{"formula": "InGaN2", "sg": "P-4m2, No. 115", "xc": "PET-OMAD-S (machine-learned potential)", "elastic constant C44 [GPa]": 94.44, "Poisson's ratio (Hill average)": 0.300, "Vickers hardness (empirical estimate) [GPa]": 10.56, "longitudinal speed of sound in a polycrystal [km/s]": 6.089, "transverse speed of sound in a polycrystal [km/s]": 3.252, "elastic Debye temperature [K]": 455.9}